gas-phase dissociative ionization e⁻ + ScEtCl2 → ScEtCl + Cl⁺ + 2 e⁻ / PBE0-D3(BJ)//ωB97X-D3(BJ) (remark: not checked against measurements) / thermodynamic energy threshold E_thr at 0 K 18.31 eV
C (Fd-3m), vacancy of C next to interstitial H, charge 0, spin 3/2, about C3v symmetry, nucleus: C with 4 C at 1.53 to 1.55 Å, 2.39 Å from the atom with the most spin, mean of 9 alike / r²SCAN on HSE06 geometries (remark: a state with opposed spins is lower; not HSE06's ground state) / integrated spin magnetization in the atom's Voronoi volume 0.044 electrons
SiI3N(C(CH3)(NCH(CH3)2))(CH(CH3)2) adsorbed on Ni/Si-terminated NiSi(111) / detailed balance with unit sticking on r²SCAN+rVV10//rev-vdW-DF2 (remark: the same calculation in rev-vdW-DF2 missed its lab check on binding energies; a lower, chelated state may have been missed) / log10 k_des(200 °C) in s⁻¹ 11.2 / log10 k_des(300 °C) in s⁻¹ 12.7 / log10 k_des(400 °C) in s⁻¹ 13.8
C2H4 adsorbed on Si-terminated C49-TiSi2(021) (axes a < c < b) / detailed balance with unit sticking on rev-vdW-DF2 (remark: this method missed its lab check on binding energies) / log10 k_des(200 °C) in s⁻¹ 4.8 / log10 k_des(300 °C) in s⁻¹ 6.9 / log10 k_des(400 °C) in s⁻¹ 8.3
monoclinic P21/c Hf0.5Zr0.5O2 with 6.25% cation-site Lu doping and 1.56% of O sites vacant for charge compensation, 0 GPa, Hf15Zr15Lu2O63 quasirandom supercell, single configuration / DFT-LDA (remark: not checked against measurements) / direction-averaged optical permittivity 5.07
CrO2⁺ + OH⁻ channel in the electron-impact ion-pair dissociation of gas-phase CrO2(OH) / ωB97M-V//ωB97X-D3(BJ) (remark: not checked against measurements; the double hybrid and the other functionals disagree) / thermodynamic energy threshold E_thr at 0 K 12.01 eV
am-Ga2O3, O atom (bonded to 3 Ga; 3.10 Å from the defect) at an O vacancy holding two H (charge +2; as one H on metal and a hydroxyl; the missing O was bonded to 4 Ga; nearest metals Ga at 1.8 Å, Ga at 2.1 Å, Ga at 2.2 Å, Ga at 2.4 Å and Ga at 3.3 Å) / LAK on r²SCAN geometries (remark: such values missed their lab check; a learned potential made the glass) / nuclear quadrupole coupling constant C_Q of ¹⁷O 5.36 MHz
the aqueous equilibrium [Fe(C2H3N3)(H2O)5]²⁺ ⇌ [Fe(C2H2N3)(H2O)5]⁺ + H⁺, ligand, in any protonation state: 1,2,4-triazole / ωB97M-V/C-PCM//B3LYP-D4 with no outer waters and a literature proton hydration energy (remark: the same calculation in ωB97M-V/SMD missed its lab check) / ionisation constant pKa at 25 °C 5.2
Be/Si co-substituted wurtzite AlN with cation-site fractions of 25% Be and 25% Si, 0 GPa, Al24Be12Si12N48 quasirandom supercell, single configuration / r²SCAN+rVV10 / open-circuit longitudinal sound velocity along the c axis 11.48 km s⁻¹
rutile TiO2 with 2 Al for Ti and 1 O vacancy in 16 formula units, lowest arrangement found, (101) film clamped to the lattice of RuO2, space group P1, the ideal rutile cell's axes, single domain at 0 K and fixed strain / DFT-LDA (remark: the same calculation in r2SCAN+rVV10 missed its lab check; the rutile cell can't hold a distortion that may lower it; functionals disagree over twofold along one direction; for one orientation of the dopants; the cell is polar, so this may be a frozen ferroelectric's response; undoped rutile TiO2 comes out much too soft) / minimum eigenvalue of the total (electronic + ionic) dielectric tensor 56.1 / middle eigenvalue of ε_static 81.4 / maximum principal static relative permittivity 278
dinickel silicide (Pnma), (101)-oriented surface, outer planes as cut: Ni/Ni/Ni/Si at depths of 0.0/0.3/0.4/0.7 Å, axes: 5.0 × 3.7 × 7.0 Å / rev-vdW-DF2 (remark: not checked against measurements) / surface energy γ (at mid-range chemical potentials) 2.74 J/m^2 / surface energy γ (Si-poor limit) 2.53 J/m^2 / surface energy γ (Si-rich limit) 2.95 J/m^2
gamma titanium monoaluminide / HSE06 hybrid DFT (remark: not checked against measurements) / G/A (ballistic) across (001) 0.654 ×10¹⁵ S/m² / G/A (ballistic) across (100) 0.781 ×10¹⁵ S/m² / G/A (ballistic) across (110) 0.821 ×10¹⁵ S/m² / G/A (ballistic) across (101) 0.778 ×10¹⁵ S/m² / G/A (ballistic) across (111) 0.819 ×10¹⁵ S/m² / mean ballistic G/A, averaged over all planes 0.778 ×10¹⁵ S/m²